Simulation summary

AgSbSe2 (space group P4/mmm), +1.5% uniaxial strain along [110] / RPBE / calculated E_gap: 0.0 eV; vs lab value: unstrained AgSbSe2 (Fm-3m): band gap = 0.58 eV (298 K)
monoclinic dicopper tin trisulfide (space group Cm, No. 8) / r²SCAN / unit cell dimension a: 6.662 Å / b-axis lattice constant: 11.54 Å / cell length c: 6.640 Å / mass per unit volume: 4.716 g cm⁻³ / ⟨dNN⟩: 2.304 Å / lattice angle β of the conventional cell: 109.4 degrees; vs lab value: Cu2SnS3 (cubic, F-43m): density = 4.68 g/cm³ (experimental, not X-ray)
tetragonal TaNiSi2 (space group P4/mmm, No. 123) / PBE / density of states within about 0.2 eV of the Fermi energy: 0.602 states/eV per atom
orthorhombic FePtPdNi (space group Pmmm, No. 47), uniaxially strained by +2% along [001] / PBE / density of states within about 0.2 eV of the Fermi energy: 0.833 states/eV per atom / Fermi-surface average of vF: 3.060 10⁵ m/s / DOS spin polarization near EF: -58.68 % / maximum atom-resolved spin moment: 3.158 μ_B / strain energy per atom: 2.853 meV atom⁻¹ / uniaxial stress σ (positive in tension): 3.318 GPa